Relaxed structures from a DFT study of Ti substituting for Co at the coincidence interface of Si-terminated CoSi2(111) with two sheets of graphene

They can include metastable forms and reference structures, such as a clean host or a free molecule. Learned potentials proposed many of the starting structures, and made any amorphous part.

A periodic cell (Co31Si64Ti), relaxed in r2SCAN+rVV10:
96
Lattice="10.6141 0 0 0 10.6141 0 0 0 10.6141" pbc="T T T"
Co 10.607 0 0
Co 7.901 2.627 0.001
Ti 5.301 2.684 0.001
Co 5.3 5.257 0
Co 10.608 5.299 0
Co 2.673 7.979 0.001
Co 7.928 7.977 0
Si 1.303 1.326 1.326
Si 9.298 1.329 1.329
Si 1.311 3.969 1.324
Si 9.291 3.969 1.322
Si 1.317 6.647 1.319
Si 3.97 6.634 1.331
Si 6.631 6.63 1.328
Si 9.284 6.649 1.323
Si 1.299 9.274 1.331
Si 3.989 9.276 1.312
Si 6.614 9.279 1.316
Si 9.301 9.269 1.326
Si 3.893 1.232 1.411
Si 6.704 1.22 1.403
Si 3.87 4.075 1.434
Si 6.731 4.075 1.435
Co 5.301 2.629 2.602
Co 5.301 7.976 2.628
Co 2.652 10.583 2.648
Co 10.608 2.647 2.653
Co 2.617 5.332 2.683
Co 7.983 5.332 2.682
Co 10.607 7.96 2.658
Co 7.952 10.586 2.652
Si 1.319 1.313 3.983
Si 3.974 1.327 3.999
Si 6.627 1.33 4
Si 9.283 1.313 3.979
Si 1.31 3.972 3.991
Si 3.975 3.971 3.992
Si 6.626 3.968 3.989
Si 9.291 3.975 3.994
Si 1.305 6.645 3.995
Si 3.981 6.646 3.983
Si 6.62 6.648 3.986
Si 9.296 6.64 3.993
Si 1.321 9.281 3.98
Si 3.971 9.273 4.001
Si 6.63 9.27 3.998
Si 9.282 9.283 3.984
Co 5.301 -0.001 5.306
Co 2.646 2.646 5.308
Co 7.954 2.646 5.308
Co 5.301 5.299 5.307
Co 10.608 5.303 5.307
Co 2.644 7.96 5.307
Co 7.958 7.959 5.306
Co 10.607 10.607 5.307
Si 1.32 1.312 6.631
Si 3.972 1.328 6.616
Si 6.629 1.326 6.614
Si 9.28 1.313 6.636
Si 1.308 3.977 6.625
Si 3.977 3.968 6.622
Si 6.623 3.97 6.626
Si 9.294 3.971 6.62
Si 1.308 6.641 6.617
Si 3.979 6.649 6.63
Si 6.623 6.645 6.628
Si 9.293 6.644 6.621
Si 1.317 9.282 6.632
Si 3.974 9.271 6.613
Si 6.629 9.273 6.614
Si 9.282 9.281 6.632
Co 2.618 5.334 7.932
Co 7.984 5.331 7.931
Co 5.299 2.629 8.012
Co 10.608 2.646 7.961
Co 5.301 7.977 7.986
Co 10.607 7.959 7.956
Co 2.649 10.583 7.962
Co 7.948 10.584 7.966
Si 3.898 1.222 9.206
Si 6.704 1.228 9.206
Si 3.868 4.077 9.182
Si 6.733 4.073 9.179
Si 1.301 1.328 9.288
Si 9.3 1.326 9.284
Si 1.312 3.968 9.288
Si 9.289 3.97 9.292
Si 3.972 6.631 9.283
Si 6.629 6.632 9.286
Si 9.287 6.646 9.291
Si 1.314 6.65 9.295
Si 1.302 9.27 9.283
Si 3.988 9.281 9.302
Si 6.617 9.272 9.296
Si 9.3 9.273 9.286
Co 2.703 2.627 10.612

A periodic cell (C84Co35Si72Ti), relaxed in r2SCAN+rVV10 with the first 69 atoms held:
192
Lattice="5.6295 9.7506 0 -11.259 0 0 0 0 20.6422" pbc="T T T"
C -9.938 0.454 15.361
C -2.432 0.453 15.366
C -4.844 0.918 15.366
C -1.091 0.918 15.361
C -7.257 1.382 15.364
C -3.504 1.382 15.369
C -9.669 1.847 15.358
C -5.916 1.847 15.364
C -8.33 2.31 15.364
C -0.823 2.311 15.358
C -3.235 2.775 15.366
C 0.517 2.775 15.361
C -5.648 3.239 15.358
C -1.894 3.239 15.364
C -8.061 3.704 15.366
C -4.308 3.704 15.361
C -6.72 4.168 15.361
C 0.786 4.169 15.366
C -1.627 4.632 15.364
C 2.126 4.632 15.369
C -4.04 5.097 15.358
C -0.287 5.098 15.364
C -6.452 5.561 15.358
C -2.7 5.56 15.364
C -5.112 6.025 15.361
C 2.394 6.025 15.366
C -0.019 6.489 15.358
C 3.735 6.489 15.364
C -2.432 6.954 15.366
C 1.321 6.954 15.361
C -4.844 7.419 15.366
C -1.091 7.419 15.361
C -3.504 7.883 15.369
C 4.002 7.883 15.364
C -5.916 8.348 15.364
C 1.59 8.347 15.358
C -0.823 8.812 15.358
C 2.929 8.811 15.364
C -3.236 9.276 15.366
C 0.517 9.275 15.361
C -1.895 9.74 15.364
C 5.611 9.74 15.358
Si -9.134 0.296 18.769
Si -5.378 0.299 18.769
Si -1.629 0.3 18.769
Si -3.504 3.547 18.769
Si 0.252 3.55 18.769
Si -7.258 3.551 18.769
Si -5.378 6.8 18.769
Si -1.629 6.801 18.769
Si 2.125 6.797 18.769
Co -9.133 2.464 19.424
Co -5.382 2.466 19.424
Co -1.626 2.467 19.424
Co -7.255 5.717 19.424
Co -3.503 5.714 19.424
Co 0.248 5.716 19.424
Co -5.382 8.966 19.424
Co -1.626 8.968 19.424
Co 2.126 8.964 19.424
Si -7.257 1.382 20.189
Si -3.504 1.382 20.186
Si 0.249 1.382 20.189
Si -5.38 4.632 20.189
Si -1.627 4.632 20.189
Si 2.126 4.632 20.186
Si -3.504 7.883 20.186
Si 0.249 7.883 20.189
Si 4.002 7.883 20.189
Si -9.149 2.473 1.068
Si -5.384 2.47 1.07
Si -1.633 2.47 1.067
Si -7.267 5.731 1.068
Si -3.51 5.724 1.069
Si 0.242 5.724 1.067
Si -5.395 8.978 1.064
Si -1.635 8.972 1.068
Si 2.122 8.974 1.067
Co -7.269 1.387 1.847
Co 0.235 1.39 1.847
Co -5.387 4.646 1.847
Co -1.633 4.639 1.846
Co 2.114 4.645 1.85
Co -3.515 7.893 1.84
Co 0.244 7.891 1.846
Co 3.992 7.898 1.848
Co -3.503 1.386 1.85
Si -9.148 0.309 2.591
Si -5.386 0.31 2.579
Si -1.636 0.309 2.639
Si -7.265 3.559 2.568
Si -3.512 3.557 2.582
Si 0.238 3.556 2.593
Si -5.392 6.814 2.591
Si -1.637 6.81 2.578
Si 2.119 6.814 2.596
Si -7.298 1.393 4.149
Si -3.508 1.386 4.149
Si 0.214 1.4 4.131
Si -1.654 4.645 4.146
Si -5.409 4.664 4.149
Si -3.528 7.897 4.128
Si 0.226 7.899 4.146
Si 3.97 7.906 4.131
Si 2.083 4.66 4.153
Co -9.182 0.305 4.9
Co -5.405 0.316 4.878
Co -7.296 3.575 4.858
Co -3.532 3.562 4.88
Co 0.21 3.559 4.908
Co -5.409 6.839 4.899
Co -1.654 6.816 4.878
Co 2.099 6.83 4.913
Co -1.632 0.304 4.965
Si -9.158 2.488 5.636
Si -5.419 2.489 5.622
Si -7.287 5.731 5.642
Si -3.536 5.725 5.642
Si -1.649 8.991 5.64
Si -1.67 2.496 5.689
Si 0.22 5.734 5.659
Si -5.394 8.975 5.694
Si 2.08 8.993 5.69
Si -9.21 0.302 7.178
Si -5.42 0.317 7.177
Si -1.648 0.316 7.197
Si -7.323 3.597 7.156
Si -3.536 3.582 7.178
Si 0.18 3.571 7.21
Si -1.656 6.821 7.172
Si -5.421 6.876 7.178
Si 2.079 6.859 7.217
Co -9.193 2.454 7.922
Co -5.447 2.509 7.9
Co 0.214 5.74 7.935
Co -7.27 5.789 7.934
Co -3.585 5.764 7.933
Co -1.702 9.018 7.933
Co -1.682 2.478 8.002
Co 2.094 9.02 8.001
Si -7.282 1.438 8.534
Si -5.437 4.632 8.54
Si -3.658 1.477 8.634
Si -1.694 4.677 8.566
Si 2.106 4.65 8.55
Si -3.471 7.871 8.572
Si 0.187 7.923 8.568
Si 0.25 1.453 8.701
Si 3.94 7.867 8.721
Ti -1.713 0.385 9.843
C -3.141 0.031 11.907
C -0.448 0.966 11.923
C -2.871 1.432 11.893
C -1.527 1.899 11.905
C -3.948 2.365 11.927
C -1.257 3.296 11.933
C -3.674 3.752 11.95
C 3.565 8.85 11.935
C 1.143 9.318 11.939
C 4.913 9.317 11.942
C -6.889 0.035 11.986
C -9.298 0.504 11.986
C -5.551 0.499 11.958
C -7.96 0.967 11.993
C -10.36 1.434 11.967
C -5.282 1.896 11.959
C -7.693 2.359 12
C -6.352 2.823 11.99
C 1.157 2.823 11.98
C -8.764 3.286 12.002
C 0.081 3.754 11.964
C -6.084 4.214 11.993
C -2.331 4.218 11.952
C -8.497 4.68 12.004
C -4.745 4.679 11.977
C -7.158 5.142 12.005
C 0.347 5.144 11.983
C -2.063 5.61 11.981
C 1.689 5.607 11.992
C -4.474 6.073 11.986
C -0.724 6.072 11.988
C -6.889 6.531 11.991
C -3.136 6.538 11.991
C -5.546 6.998 11.98
C 1.957 6.997 11.978
C -0.457 7.466 11.989
C 3.295 7.451 11.97
C -2.867 7.929 11.996
C 0.882 7.929 11.97
C -5.271 8.387 11.959
C -1.527 8.395 11.996
C -3.937 8.857 11.98

A periodic cell (C84Co36Si72), relaxed in r2SCAN+rVV10 with the first 69 atoms held:
192
Lattice="5.6295 9.7506 0 -11.259 0 0 0 0 20.6422" pbc="T T T"
C -9.938 0.454 15.361
C -2.432 0.453 15.366
C -4.844 0.918 15.366
C -1.091 0.918 15.361
C -7.257 1.382 15.364
C -3.504 1.382 15.369
C -9.669 1.847 15.358
C -5.916 1.847 15.364
C -8.33 2.31 15.364
C -0.823 2.311 15.358
C -3.235 2.775 15.366
C 0.517 2.775 15.361
C -5.648 3.239 15.358
C -1.894 3.239 15.364
C -8.061 3.704 15.366
C -4.308 3.704 15.361
C -6.72 4.168 15.361
C 0.786 4.169 15.366
C -1.627 4.632 15.364
C 2.126 4.632 15.369
C -4.04 5.097 15.358
C -0.287 5.098 15.364
C -6.452 5.561 15.358
C -2.7 5.56 15.364
C -5.112 6.025 15.361
C 2.394 6.025 15.366
C -0.019 6.489 15.358
C 3.735 6.489 15.364
C -2.432 6.954 15.366
C 1.321 6.954 15.361
C -4.844 7.419 15.366
C -1.091 7.419 15.361
C -3.504 7.883 15.369
C 4.002 7.883 15.364
C -5.916 8.348 15.364
C 1.59 8.347 15.358
C -0.823 8.812 15.358
C 2.929 8.811 15.364
C -3.236 9.276 15.366
C 0.517 9.275 15.361
C -1.895 9.74 15.364
C 5.611 9.74 15.358
Si -9.134 0.296 18.769
Si -5.378 0.299 18.769
Si -1.629 0.3 18.769
Si -3.504 3.547 18.769
Si 0.252 3.55 18.769
Si -7.258 3.551 18.769
Si -5.378 6.8 18.769
Si -1.629 6.801 18.769
Si 2.125 6.797 18.769
Co -9.133 2.464 19.424
Co -5.382 2.466 19.424
Co -1.626 2.467 19.424
Co -7.255 5.717 19.424
Co -3.503 5.714 19.424
Co 0.248 5.716 19.424
Co -5.382 8.966 19.424
Co -1.626 8.968 19.424
Co 2.126 8.964 19.424
Si -7.257 1.382 20.189
Si -3.504 1.382 20.186
Si 0.249 1.382 20.189
Si -5.38 4.632 20.189
Si -1.627 4.632 20.189
Si 2.126 4.632 20.186
Si -3.504 7.883 20.186
Si 0.249 7.883 20.189
Si 4.002 7.883 20.189
Si -9.133 2.46 1.068
Si -5.377 2.459 1.071
Si -1.624 2.46 1.066
Si -7.254 5.712 1.068
Si -3.502 5.71 1.067
Si 0.253 5.71 1.066
Si -5.381 8.962 1.063
Si -1.626 8.961 1.067
Si 2.129 8.96 1.066
Co -7.257 1.375 1.85
Co -3.495 1.373 1.847
Co 0.248 1.377 1.84
Co -1.623 4.625 1.844
Co 2.13 4.627 1.846
Co -3.503 7.878 1.84
Co 0.253 7.877 1.843
Co 4.004 7.88 1.839
Co -5.377 4.629 1.85
Si -9.134 0.292 2.586
Si -5.374 0.293 2.577
Si -1.623 0.291 2.598
Si -7.253 3.542 2.592
Si -3.499 3.54 2.579
Si 0.252 3.541 2.581
Si -5.379 6.795 2.586
Si -1.626 6.794 2.571
Si 2.13 6.795 2.579
Si -3.485 1.352 4.145
Si 0.253 1.37 4.121
Si -1.631 4.615 4.142
Si 2.122 4.615 4.149
Si -3.507 7.865 4.13
Si 0.244 7.864 4.14
Si 3.998 7.857 4.121
Si -7.268 1.365 4.153
Si -5.387 4.621 4.154
Co -9.148 0.276 4.893
Co -5.378 0.285 4.876
Co -1.588 0.256 4.916
Co -7.262 3.532 4.896
Co -3.508 3.523 4.879
Co 0.245 3.522 4.888
Co -5.385 6.793 4.895
Co -1.633 6.781 4.87
Co 2.128 6.786 4.886
Si -3.507 5.684 5.645
Si 0.25 5.695 5.64
Si -1.619 8.954 5.642
Si -5.381 2.446 5.664
Si -9.133 2.453 5.656
Si -1.634 2.473 5.66
Si -7.264 5.692 5.654
Si -5.352 8.93 5.677
Si 2.098 8.939 5.657
Si -1.701 0.318 7.085
Si -9.166 0.26 7.171
Si -5.395 0.272 7.181
Si -7.277 3.537 7.198
Si -3.508 3.539 7.184
Si 0.226 3.529 7.191
Si -5.384 6.809 7.172
Si -1.625 6.775 7.164
Si 2.11 6.796 7.188
Co -3.55 5.72 7.936
Co 0.248 5.693 7.911
Co -1.674 8.968 7.933
Co -9.17 2.388 7.955
Co -5.38 2.441 7.963
Co -1.648 2.451 7.957
Co -7.232 5.748 7.951
Co 2.104 8.955 7.95
Si -7.241 1.379 8.577
Si -5.394 4.583 8.584
Si -1.65 4.636 8.567
Si 2.13 4.603 8.565
Si -3.427 7.816 8.586
Si 0.213 7.865 8.57
Si -3.526 1.369 8.695
Si 3.916 7.808 8.745
Si 0.25 1.447 8.75
Co -1.546 0.223 9.229
C -7.576 0.1 12.02
C -3.826 0.1 12.027
C -9.987 0.565 12.009
C -6.236 0.565 12.023
C -8.648 1.029 12.017
C -1.144 1.033 11.977
C -3.557 1.494 12.037
C 0.201 1.495 12.002
C -5.968 1.958 12.028
C -2.217 1.96 12.019
C -8.38 2.422 12.018
C -4.628 2.422 12.034
C -7.04 2.886 12.018
C 0.468 2.887 12.011
C -1.947 3.351 12.018
C 1.808 3.35 12.017
C -4.359 3.814 12.021
C -0.606 3.815 12.008
C -6.772 4.279 12.011
C -3.019 4.279 12.018
C -5.431 4.743 12.008
C 2.076 4.744 12.013
C -7.843 5.208 12.01
C -0.338 5.208 12.008
C -2.751 5.672 12.014
C 1.002 5.672 12.01
C -5.161 6.137 12.007
C -1.41 6.136 12.008
C -3.822 6.6 12.014
C 3.684 6.601 11.999
C -6.234 7.065 11.997
C 1.27 7.063 12.007
C -1.143 7.529 12.011
C 2.61 7.529 12.002
C -3.554 7.993 12.016
C 0.197 7.993 12.008
C -5.964 8.456 11.986
C -2.214 8.458 12.02
C -4.626 8.922 12.006
C 2.874 8.921 11.999
C 0.465 9.387 12.021
C 4.218 9.386 11.957

A periodic cell (C84Co35Si72Ti), relaxed in r2SCAN+rVV10 with the first 69 atoms held:
192
Lattice="5.6295 9.7506 0 -11.259 0 0 0 0 20.6422" pbc="T T T"
C -9.938 0.454 15.361
C -2.432 0.453 15.366
C -4.844 0.918 15.366
C -1.091 0.918 15.361
C -7.257 1.382 15.364
C -3.504 1.382 15.369
C -9.669 1.847 15.358
C -5.916 1.847 15.364
C -8.33 2.31 15.364
C -0.823 2.311 15.358
C -3.235 2.775 15.366
C 0.517 2.775 15.361
C -5.648 3.239 15.358
C -1.894 3.239 15.364
C -8.061 3.704 15.366
C -4.308 3.704 15.361
C -6.72 4.168 15.361
C 0.786 4.169 15.366
C -1.627 4.632 15.364
C 2.126 4.632 15.369
C -4.04 5.097 15.358
C -0.287 5.098 15.364
C -6.452 5.561 15.358
C -2.7 5.56 15.364
C -5.112 6.025 15.361
C 2.394 6.025 15.366
C -0.019 6.489 15.358
C 3.735 6.489 15.364
C -2.432 6.954 15.366
C 1.321 6.954 15.361
C -4.844 7.419 15.366
C -1.091 7.419 15.361
C -3.504 7.883 15.369
C 4.002 7.883 15.364
C -5.916 8.348 15.364
C 1.59 8.347 15.358
C -0.823 8.812 15.358
C 2.929 8.811 15.364
C -3.236 9.276 15.366
C 0.517 9.275 15.361
C -1.895 9.74 15.364
C 5.611 9.74 15.358
Si -9.134 0.296 18.769
Si -5.378 0.299 18.769
Si -1.629 0.3 18.769
Si -3.504 3.547 18.769
Si 0.252 3.55 18.769
Si -7.258 3.551 18.769
Si -5.378 6.8 18.769
Si -1.629 6.801 18.769
Si 2.125 6.797 18.769
Co -9.133 2.464 19.424
Co -5.382 2.466 19.424
Co -1.626 2.467 19.424
Co -7.255 5.717 19.424
Co -3.503 5.714 19.424
Co 0.248 5.716 19.424
Co -5.382 8.966 19.424
Co -1.626 8.968 19.424
Co 2.126 8.964 19.424
Si -7.257 1.382 20.189
Si -3.504 1.382 20.186
Si 0.249 1.382 20.189
Si -5.38 4.632 20.189
Si -1.627 4.632 20.189
Si 2.126 4.632 20.186
Si -3.504 7.883 20.186
Si 0.249 7.883 20.189
Si 4.002 7.883 20.189
Si -9.125 2.459 1.069
Si -5.371 2.463 1.07
Si -1.616 2.459 1.069
Si -7.244 5.712 1.067
Si -3.497 5.71 1.067
Si 0.259 5.708 1.066
Si -5.371 8.951 1.064
Si -1.622 8.951 1.068
Si 2.14 8.951 1.068
Co -7.251 1.372 1.847
Co -3.487 1.372 1.846
Co 0.261 1.371 1.842
Co -1.617 4.627 1.846
Co 2.139 4.628 1.844
Co -3.497 7.869 1.844
Co 4.018 7.869 1.848
Co -5.369 4.633 1.852
Co 0.261 7.869 1.85
Si -9.123 0.284 2.588
Si -5.368 0.289 2.567
Si -1.612 0.285 2.593
Si -7.243 3.541 2.581
Si -3.492 3.541 2.581
Si 0.262 3.539 2.578
Si -5.367 6.79 2.639
Si -1.62 6.79 2.593
Si 2.143 6.79 2.594
Si -7.248 1.347 4.149
Si -3.469 1.347 4.148
Si 0.268 1.357 4.13
Si -1.61 4.606 4.146
Si 2.148 4.606 4.145
Si -3.487 7.847 4.128
Si 4.025 7.846 4.132
Si -5.36 4.63 4.151
Si 0.271 7.836 4.152
Co -9.132 0.258 4.895
Co -5.356 0.257 4.856
Co -1.587 0.257 4.902
Co -7.234 3.523 4.881
Co -3.485 3.523 4.88
Co 0.27 3.521 4.878
Co -1.618 6.765 4.907
Co 2.16 6.763 4.911
Co -5.358 6.797 4.965
Si -9.103 2.438 5.641
Si -5.358 2.425 5.624
Si -1.614 2.437 5.643
Si -1.598 8.939 5.632
Si 2.144 8.936 5.642
Si -7.236 5.668 5.692
Si -3.478 5.668 5.689
Si 0.271 5.685 5.655
Si -5.356 8.954 5.694
Si -9.141 0.237 7.172
Si -5.345 0.226 7.155
Si -1.555 0.231 7.181
Si -7.235 3.511 7.18
Si -3.466 3.513 7.178
Si 0.278 3.518 7.171
Si -1.617 6.735 7.209
Si 2.18 6.733 7.215
Si -5.352 6.779 7.197
Co -9.102 2.377 7.933
Co -5.348 2.394 7.901
Co -1.602 2.378 7.935
Co 0.28 5.678 7.93
Co -1.637 8.93 7.918
Co 2.208 8.921 7.932
Co -7.201 5.667 8.004
Co -3.495 5.67 8.003
Si -7.193 1.342 8.537
Si -3.506 1.338 8.539
Si 0.28 7.862 8.548
Si 0.278 1.424 8.575
Si -5.352 4.463 8.639
Si -1.594 4.563 8.565
Si 2.155 4.56 8.566
Si 3.994 7.846 8.713
Si -3.399 7.855 8.697
Ti -5.295 6.708 9.841
C -3.302 3.371 11.948
C -5.72 3.824 11.931
C -3.029 4.759 11.918
C -5.453 5.224 11.897
C -1.695 5.227 11.944
C -4.105 5.691 11.889
C -6.53 6.155 11.927
C -1.426 6.624 11.947
C -3.836 7.089 11.901
C -6.261 7.557 11.934
C -2.49 7.554 11.932
C -4.914 8.022 11.922
C -4.645 9.419 11.942
C -8.934 0.125 11.957
C -1.433 0.125 11.988
C -3.842 0.586 11.999
C -0.089 0.589 11.974
C -6.253 1.051 11.982
C -2.503 1.052 11.992
C -8.668 1.515 11.975
C -4.914 1.514 11.984
C -7.325 1.978 11.97
C 0.181 1.98 11.988
C -9.739 2.442 11.986
C -2.231 2.445 11.977
C -4.646 2.904 11.954
C -0.893 2.908 11.984
C -7.058 3.369 11.956
C 1.787 3.835 11.983
C -8.133 4.299 11.964
C -0.623 4.299 11.973
C 0.717 4.764 11.982
C -7.874 5.69 11.953
C 0.984 6.156 11.98
C 2.321 6.621 11.977
C -0.088 7.087 11.975
C 2.589 8.019 11.992
C 0.179 8.48 11.991
C 3.921 8.49 11.979
C -2.229 8.945 11.959
C 1.519 8.945 12.003
C -0.891 9.408 11.984

A periodic cell (C84Co36Si72), relaxed in r2SCAN+rVV10 with the first 69 atoms held:
192
Lattice="5.6295 9.7506 0 -11.259 0 0 0 0 20.6422" pbc="T T T"
C -9.938 0.454 15.361
C -2.432 0.453 15.366
C -4.844 0.918 15.366
C -1.091 0.918 15.361
C -7.257 1.382 15.364
C -3.504 1.382 15.369
C -9.669 1.847 15.358
C -5.916 1.847 15.364
C -8.33 2.31 15.364
C -0.823 2.311 15.358
C -3.235 2.775 15.366
C 0.517 2.775 15.361
C -5.648 3.239 15.358
C -1.894 3.239 15.364
C -8.061 3.704 15.366
C -4.308 3.704 15.361
C -6.72 4.168 15.361
C 0.786 4.169 15.366
C -1.627 4.632 15.364
C 2.126 4.632 15.369
C -4.04 5.097 15.358
C -0.287 5.098 15.364
C -6.452 5.561 15.358
C -2.7 5.56 15.364
C -5.112 6.025 15.361
C 2.394 6.025 15.366
C -0.019 6.489 15.358
C 3.735 6.489 15.364
C -2.432 6.954 15.366
C 1.321 6.954 15.361
C -4.844 7.419 15.366
C -1.091 7.419 15.361
C -3.504 7.883 15.369
C 4.002 7.883 15.364
C -5.916 8.348 15.364
C 1.59 8.347 15.358
C -0.823 8.812 15.358
C 2.929 8.811 15.364
C -3.236 9.276 15.366
C 0.517 9.275 15.361
C -1.895 9.74 15.364
C 5.611 9.74 15.358
Si -9.134 0.296 18.769
Si -5.378 0.299 18.769
Si -1.629 0.3 18.769
Si -3.504 3.547 18.769
Si 0.252 3.55 18.769
Si -7.258 3.551 18.769
Si -5.378 6.8 18.769
Si -1.629 6.801 18.769
Si 2.125 6.797 18.769
Co -9.133 2.464 19.424
Co -5.382 2.466 19.424
Co -1.626 2.467 19.424
Co -7.255 5.717 19.424
Co -3.503 5.714 19.424
Co 0.248 5.716 19.424
Co -5.382 8.966 19.424
Co -1.626 8.968 19.424
Co 2.126 8.964 19.424
Si -7.257 1.382 20.189
Si -3.504 1.382 20.186
Si 0.249 1.382 20.189
Si -5.38 4.632 20.189
Si -1.627 4.632 20.189
Si 2.126 4.632 20.186
Si -3.504 7.883 20.186
Si 0.249 7.883 20.189
Si 4.002 7.883 20.189
Si -9.131 2.469 1.068
Si -5.379 2.471 1.071
Si -1.626 2.469 1.067
Si -7.254 5.721 1.066
Si -3.503 5.72 1.066
Si 0.251 5.722 1.066
Si -5.379 8.967 1.063
Si -1.627 8.969 1.069
Si 2.129 8.969 1.069
Co -3.5 1.386 1.848
Co 0.252 1.385 1.843
Co -5.378 4.644 1.849
Co -1.625 4.638 1.843
Co 2.129 4.639 1.842
Co -3.503 7.884 1.838
Co 0.251 7.888 1.848
Co 4.006 7.884 1.84
Co -7.257 1.385 1.851
Si -9.132 0.301 2.586
Si -5.378 0.304 2.592
Si -1.625 0.301 2.585
Si -7.253 3.556 2.579
Si -3.503 3.555 2.579
Si 0.253 3.553 2.572
Si -5.378 6.806 2.599
Si -1.627 6.805 2.58
Si 2.131 6.804 2.581
Si 0.246 1.385 4.132
Si -1.629 4.633 4.141
Si 2.123 4.634 4.14
Si -5.383 4.659 4.147
Si -3.498 7.889 4.12
Si 3.993 7.888 4.121
Si -7.264 1.378 4.154
Si -3.503 1.378 4.151
Si 0.247 7.884 4.15
Co -9.145 0.294 4.895
Co -5.382 0.3 4.896
Co -1.62 0.293 4.893
Co 0.247 3.55 4.87
Co -7.253 3.555 4.878
Co -3.513 3.554 4.878
Co -1.637 6.804 4.886
Co 2.131 6.805 4.889
Co -5.381 6.851 4.917
Si -9.123 2.475 5.644
Si -1.641 2.474 5.643
Si 0.247 5.723 5.641
Si -5.382 2.471 5.665
Si -7.278 5.702 5.66
Si -3.485 5.702 5.659
Si -5.382 9.005 5.677
Si -1.622 8.968 5.654
Si 2.118 8.969 5.657
Si -5.383 6.724 7.088
Si -9.162 0.286 7.173
Si -5.381 0.283 7.199
Si -1.599 0.285 7.17
Si -7.267 3.546 7.184
Si -3.495 3.545 7.183
Si 0.248 3.56 7.164
Si -1.637 6.783 7.189
Si 2.135 6.785 7.192
Co -9.136 2.42 7.935
Co -1.626 2.417 7.934
Co 0.248 5.721 7.912
Co -5.381 2.473 7.965
Co -7.255 5.701 7.955
Co -3.505 5.699 7.953
Co -1.69 8.967 7.951
Co 2.19 8.968 7.955
Si -7.232 1.391 8.583
Si -3.532 1.393 8.579
Si 0.249 1.48 8.588
Si -1.616 4.605 8.571
Si 2.112 4.607 8.567
Si 0.249 7.897 8.566
Si -5.38 4.616 8.697
Si -3.418 7.842 8.749
Si 3.927 7.846 8.748
Co -5.375 6.903 9.233
C -6.374 0.31 12.011
C -2.622 0.311 12.017
C -8.788 0.776 12.006
C -5.034 0.775 12.018
C -7.447 1.24 12.009
C 0.059 1.24 12.015
C -9.859 1.705 12.013
C -2.353 1.704 12.02
C -4.766 2.167 12.027
C -1.013 2.168 12.02
C -7.178 2.633 12.022
C -3.426 2.632 12.023
C -5.838 3.095 12.034
C 1.668 3.097 12.014
C -8.251 3.56 12.02
C -0.744 3.56 12.012
C -3.157 4.024 12.02
C 0.596 4.025 12.009
C -5.57 4.487 12.034
C -1.816 4.489 12.009
C -7.983 4.953 12.018
C -4.228 4.951 12.024
C -6.644 5.414 12.019
C 0.863 5.418 12.009
C -1.547 5.883 12.008
C 2.203 5.882 12.008
C -3.958 6.343 11.993
C -0.209 6.347 12.011
C -6.377 6.807 11.976
C -2.62 6.81 12.001
C -5.033 7.274 11.95
C 2.471 7.276 12.009
C 0.058 7.74 12.012
C 3.809 7.741 12.001
C -2.354 8.205 11.998
C 1.399 8.205 12.015
C -4.767 8.672 11.981
C -1.014 8.669 12.011
C -3.427 9.134 11.996
C 4.079 9.133 12.007
C 1.668 9.597 12.017
C 5.42 9.598 12.003
